[r2SCAN meta-GGA] BaCaSc2F10 (I4/mmm): c_V(298 K) = 0.649 J g⁻¹ K⁻¹
[r2SCAN meta-GGA] Cu(IO3)2 (P21): c_V(298 K) = 0.423 J g⁻¹ K⁻¹
[r2SCAN meta-GGA] BaTaF7 (P21/m): c_V(298 K) = 0.415 J g⁻¹ K⁻¹
[r2SCAN meta-GGA] betaII-Li2ZnSiO4: c_V(298 K) = 0.785 J g⁻¹ K⁻¹
[r²SCAN+U] K2NaCo(NO2)6 (Fm-3): c_V(298 K) = 0.844 J g⁻¹ K⁻¹
[r2SCAN meta-GGA] CdPdF6 (R-3): c_V(298 K) = 0.495 J g⁻¹ K⁻¹
[r²SCAN+U] Ba2Ti6O13 (C2/m): c_V(298 K) = 0.524 J g⁻¹ K⁻¹
[r²SCAN+rVV10] Cs2PbCl6 (Fm-3m): c_V(298 K) = 0.314 J g⁻¹ K⁻¹
[r²SCAN+rVV10] TaF5 (C2/m): c_V(298 K) = 0.437 J g⁻¹ K⁻¹
[r²SCAN+rVV10] Ba2GeS4 (Pnma): c_V(298 K) = 0.339 J g⁻¹ K⁻¹
[r²SCAN+rVV10] β-GeSe2 (P21/c): c_V(298 K) = 0.304 J g⁻¹ K⁻¹
[r2SCAN meta-GGA] ZnAuF5 (P-1): c_V(298 K) = 0.412 J g⁻¹ K⁻¹
[r²SCAN+rVV10] InGaAsP (R3m): c_V(298 K) = 0.315 J g⁻¹ K⁻¹
[r2SCAN meta-GGA] Li2SnTeO6 (Pnn2): c_V(298 K) = 0.512 J g⁻¹ K⁻¹
[r²SCAN+rVV10] MgMnTe2 (P-4m2): c_V(298 K) = 0.283 J g⁻¹ K⁻¹
[r²SCAN+rVV10] Mg2SnSiAs4 (I-4): c_V(298 K) = 0.366 J g⁻¹ K⁻¹